Computed values

| Formula | Symmetry | System | Theory | Remark | Result |
|---|---|---|---|---|---|
| the gas-phase dissociative electron attachment e⁻ + CH3CF3 → CF3 + CH3⁻ | - | parent molecule: 1,1,1-trifluoroethane | ωB97M-V//ωB97X-D3(BJ) | not checked against measurements | thermochemical threshold at 0 K 4.38 eV |
| free-standing HfO₂ slab (parent phase: tetragonal P42/nmc, orientation: (101), cation layers: 5) | - | top and bottom surfaces each with 1 additional O bonded as peroxide per 45 Å² in-plane cell, indices in the 3.6 × 3.6 × 5.2 Å basis | r²SCAN+rVV10 | not checked against measurements | surface excess stress parallel to the cell edge of length 7.13 Å (positive values indicate tension) 2.80 N/m; tension-positive surface stress at right angles to the cell's 7.13 Å side 4.22 N/m; absolute off-diagonal component of the surface stress tensor, with one axis along the 7.13 Å cell edge 0.59 N/m |
| a-InGaZnO₄ (cooling rate 270 K/ps) | - | Zn atom (neighbours O at 1.98, 2.07, 2.12 and 2.17 Å; H at 1.73 Å; nearest metal Zn at 2.78 Å; 1.73 Å from the defect) at interstitial H (charge -1; as H on metal; nearest metals Zn at 1.7 Å, In at 1.9 Å, Zn at 2.6 Å, Ga at 2.8 Å and Ga at 3.0 Å) | HSE06 on r²SCAN geometries | such values missed their lab check; a learned potential made the glass; usually not the lowest form at this charge; the sign means little, as η is near 1 | ⁶⁷Zn quadrupolar coupling constant C_Q -10.9 MHz; EFG asymmetry parameter η 0.97 |
| V–O bond cleavage in VO(OH)₂-OVO(OH)₂ (a cluster model of V₂O₅) by HF₂⁻ in aqueous solution | - | pathway with the entering group first bound to the metal, at 1 M etchant with 3 more explicit waters | ωB97M-V/C-PCM//B3LYP-D4 | this method missed its lab check; the change with temperature is unreliable; the metal has fewer neighbors than in many solids, so may react far more easily than its film; the metal may hold too few waters; ωB97M-V's barriers on metals are below measured ones; forms with a further bridge, which can be much lower, were left out | log10 k (Eyring, per bond, k in s⁻¹, 80 °C, 1 M etchant) 3.2 |
| otherwise clean Si(001)-2×1 with its in-plane lattice constant strained by +3.0% | - | reaction H* + H* → H2(g) (recombinative desorption) at neighbouring atoms of two dimers in one row (Si-H and Si-H), 2.51 nm² surface cell | r²SCAN+rVV10 | a bare dimer is flat rather than buckled in some state; on this stretched face a flat dimer may be lower | zero-point energy difference between transition state and initial state -0.10 eV; ZPE correction to the reaction energy, with separated products as the final state -0.17 eV |
| Hf₀.₂₅Zr₀.₇₅O₂ in the polar orthorhombic phase (space group Pca2_1, No. 29) with uncompensated V_O on 3.12% of O sites | - | zero external stress, one special quasi-random Zr₂₄Hf₈O₆₂ cell, domain-wall-free switching with interchange of the spacer and polar layers | r²SCAN+rVV10 | not checked against measurements; an electronic state is unsure; a structure wasn't relaxed in its final electronic state | energy difference between the reversed and initial states at fixed dopant positions 13.8 meV per formula unit |
| 2H-molybdenum disulfide | P6₃/mmc, No. 194 | O_{S}–P_{S} complex, 2H polytype, at the measured lattice, charge -1, atom: P with 3 Mo at 2.44 Å and 1 O at 2.81 Å, part of the defect | PBEsol ΔSCF on r²SCAN geometries | such values missed their lab check, which had only other elements | P 2p binding energy minus that of phosphorus substituting for sulfur in charge state -1 0.00 eV |
| the reaction Ru(C6H6)(tmm)* → Ru(CH2C(CH)CH2)(C6H6)* + H* on Ru(0001) precovered with 12.6 O per nm² | - | 1.59 nm² cell, tmm: trimethylenemethane | harmonic transition-state theory on r²SCAN+rVV10//rev-vdW-DF2 | the same calculation in rev-vdW-DF2 missed its lab check on clean surfaces' barriers; includes a transfer of charge that depends on the cell, and is probably overstated; the barrier may be too low, as DFT didn't follow the whole path | log10 k_fwd (s⁻¹) at 200 °C 5.1; log10 k_fwd (s⁻¹) at 300 °C 6.3; log10 k_fwd (s⁻¹) at 400 °C 7.2 |